HgSnBi2 in R-3m / PET-OMat-S (machine-learned potential) (remark: doubtful: it relaxed to a cell whose proportions differ from the given one's by over 8%) / K_0 38 GPa
KLiNb2O6 in R3, rhombohedral / SevenNet-0 (machine-learned potential) / K_0 43 GPa
RhNiAl2 in P4/mmm, tetragonal / GGA-PBEsol / K_0 189 GPa
MoPt2Ge3 in Pmc2_1, orthorhombic / GGA-PBEsol / K_0 187 GPa
Fe12CoNiPt2 in I4/mmm / EAM (force field) / K_0 201 GPa
Ir4InSe8 in F-43m, cubic / PET-MAD-S 1.6 (machine-learned potential) / K_0 57 GPa
FrK2F3 in P-3m1 / HSE12s / K_0 31 GPa
Sc6AlGaO2 in Fmmm, orthorhombic / SevenNet-l3i5 (machine-learned potential) / K_0 83 GPa